DFT results

Within MACE-MPA-0 (machine-learned potential), Hg2Cd3Te5 (R3m) (+2% biaxial strain in the (100) plane) is found to have a cell volume per atom of 37.8 Å^3/atom.